Computed values

Formula & Case & Method & Remark & Result \\
\hline
a-In-Ga-O (cation ratio In:Ga = 2:1) & O atom (bonded to 2 In and 1 Ga at 1.90 to 2.17 Å), defect-free, quenched sample 2 & r2SCAN with semicore states & such values missed their lab check; a learned potential made the glass & quadrupole coupling C_Q of ¹⁷O 2.20 MHz \\
gaseous MoFCl4 & name: tetrachlorofluoromolybdenum & ωB97M-V//ωB97X-D3(BJ) & - & change in the cation's energy on relaxing from the neutral's geometry -0.29 eV; change in the anion's energy on relaxing from the neutral's geometry -0.37 eV \\
amorphous In$_2$O$_3$ & O atom (bonded to 4 In; 3.67 Å from the defect) at an O vacancy (charge 0; the missing O was bonded to 3 In; nearest metals In at 1.7 Å, In at 2.0 Å, In at 2.6 Å, In at 3.8 Å and In at 3.8 Å) & HSE06 on r2SCAN geometries & such values missed their lab check; a learned potential made the glass; it may ionize in a larger cell & quadrupole coupling C_Q of ¹⁷O -3.07 MHz \\
pre-reaction complex of the gas-phase oxidative addition RhCl(CO)$_2$ + Si$_2$H$_6$ → Rh(SiH$_3$)$_2$Cl(CO)$_2$ & singlet & PW6B95-D3(BJ)//ωB97X-D3(BJ) & not checked against measurements & enthalpy at 298 K relative to the separated reactants -89.9 kJ/mol \\